N_i near the a-HfO2/a-In3GaZn2O8 interface, 0.6 Å into the amorphous In3GaZn2O8 from interface 2, bonded to 2 O at charge +3, bonded to 2 Hf + 1 In + 1 O at charge -1 / TASK (remark: one site in one model; shallow levels aren't counted; includes a wider rearrangement of the stack; a more oxidized form may be more stable) / thermodynamically stable charge state with E_F at the valence band maximum of amorphous In3GaZn2O8 3 e / defect charge state with the Fermi level at the conduction band edge of amorphous In3GaZn2O8 -1 e
nitrogen on the oxygen site near the interface of a-Al2O3 on a-In3GaZn2O8, 2.4 Å from interface 1 in a-In3GaZn2O8, coordinated by 2 Ga and 1 Zn / HISS (remark: one site in one model; shallow levels aren't counted; includes a wider rearrangement of the stack; a more oxidized form may be more stable; its depth differs with its charge) / thermodynamically stable charge state with E_F at the valence band maximum of amorphous In3GaZn2O8 5 e / defect charge state with the Fermi level at the conduction band edge of amorphous In3GaZn2O8 -1 e